pristine Ru(0001) compared with an amorphous Si3N4 surface carrying 4.3 NH2 and 4.3 NH groups per nm², initial uptake of bis(ethylcyclopentadienyl)ruthenium after the inhibitor 1,2,4-triazole (100 Pa; a full layer wherever it stays), precursor pressure of 10 Pa | transition-state theory on r2SCAN+rVV10 (no better than guessing on published processes) (remark: this method missed its lab check on sticking probabilities; first steps on ideal surfaces, not a film's selectivity; one patch of a glass that a learned potential made; the slab has a lower form; this approach missed its lab check on selectivity; uptake on Ru(0001) is rough; uptake on Si3N4 is rough) | log10 of the Ru(0001)/Si3N4 uptake rate ratio at 150 °C 20.0 | log10 of the Ru(0001)/Si3N4 uptake rate ratio at 250 °C 16.2 | log10 of the Ru(0001)/Si3N4 uptake rate ratio at 350 °C 13.6